a-InGaZnO4 (cooling rate 270 K/ps), O atom (bonded to 2 In, 1 Ga and 1 Zn at 1.83 to 2.40 Å), pristine, quenched model 6 / r²SCAN with semicore states (remark: such values missed their lab check; a learned potential made the glass) / oxygen-17 quadrupolar coupling C_Q 2.47 MHz